Calculated properties

Task: estimate the PBEsol result for W₃Si₄(100) in I4/mmm (7.9 Å film).
Answer: electron work function 4.64 eV

Q: What does PBEsol give for MgSc₂Mn in P4/mmm?
A: The ΔHf is -0.02 eV atom⁻¹.

Q: What does PET-OMat-S (machine-learned potential) give for a neutral vacancy on the Sc sublattice in cubic scandium(III) nitride (32-atom cell, Sc-rich)?
A: The energy of formation is 8.94 eV.

Q: What does optB88-vdW give for a neutral vacancy on the Ti sublattice in TiAl₂ in P6₃/mmc (36-atom cell)?
A: The average DOS within approximately ±0.4 eV of the Fermi level is 0.529 states/eV per atom.

Task: estimate the optPBE-vdW result for the (001) surface of Ge3Si2 in I41/amd (13.9 Å film, hydrogen-capped).
Answer: ionization potential (IP) 4.82 eV

Task: estimate the r²SCAN+SOC result for BaGa₄ in I4/mmm.
Answer: average DOS within approximately ±0.2 eV of the Fermi level 0.241 states/eV per atom

Task: estimate the rVV10 result for ordered In₀.₅Ga₀.₅Ag₃ in P4/mmm.
Answer: volume per atom 18.7 Å³ per atom

Task: estimate the PET-MAD-S 1.6 (machine-learned potential) result for SrMg₂Rh(112̄0) in R3m (11.5 Å film).
Answer: specific surface energy 0.80 J/m²

Q: What does r²SCAN give for Hf₆Ta₄Ga₅Ge in C2 (middle pair)?
A: The minimum Ge–Ge separation is 4.122 Å.

Q: What does BEEF-vdW give for Hf₃Nb₃SnSi in R3̄?
A: The average DOS within approximately ±0.4 eV of the Fermi level is 0.990 states/eV per atom.

Q: What does PBEsol give for a Sc substitutional on Zn in indium gallium zinc oxide (InGaZnO₄) in R3m (1 in 4)?
A: The ΔE_sub is -3.95 eV.

Q: What does HSE06 give for B1 titanium(II) oxide?
A: The average DOS within approximately ±0.4 eV of the Fermi level is 0.498 states/eV per atom.

Task: estimate the PBEsol result for a neutral Al-on-Pd antisite (4-fold site) in La₂Pd₃CuAl₄ in P4̄m2 (30-atom cell).
Answer: average DOS within approximately ±0.4 eV of the Fermi level 0.676 states/eV per atom

Task: estimate the r²SCAN result for the (110) surface of ZrRuNiIn in F-43m (9.0 Å film).
Answer: nearest-neighbor distance averaged over all atoms 2.634 Å, extent of the slab's atomic coordinates along the surface normal 7.268 Å and shortest interatomic distance d_min 2.567 Å

Task: estimate the HSE06 result for SnSiGe2 in Cm.
Answer: unit-cell parameter a 4.117 Å, unit cell dimension b 7.155 Å and cell length c 13.65 Å

Q: What does r²SCAN+D4 give for a B substitutional on C (site 2 of 4) in NaTCM (NaC₄N₃) in P1̄ (6.25% B)?
A: The total spin magnetic moment of the cell is 1 Bohr magnetons and the maximum spin magnetic moment on a single atom is 0.233 Bohr magnetons.